Computed values

RPBE run on ZrCoGa (#189), (11-21) surface plane finished: adsorption energy of whole N2 in RPBE = -0.74 eV
r2SCAN run on CoZr15O32 (#1) finished: density = 5.99 g/cm³, energy above competing phases = 60 meV/atom, cohesive energy = 7.29 eV/atom